First-principles data

In6AlAs7 (space group I-4m2) by LDA => density 5.511 g/cm³, mean distance to the nearest neighbour 2.579 Å, lattice constant a 4.232 Å, lattice constant c 41.73 Å, mean distance from the As site to its 4 nearest neighbours 2.589 Å
Zr2Ti2CrN5 (space group Immm), +4.5% uniaxial deformation along [100] by GGA-PBEsol => magnetic moment 0.27 μB/atom
FePtPdNi (space group Pmmm), pressure: 16 GPa by WC => magnetic moment 1.14 μB/atom
ZrNbNi2Si4 (space group Pmmm) by WC => density of states within about 0.2 eV of the Fermi level 0.879 states/eV per atom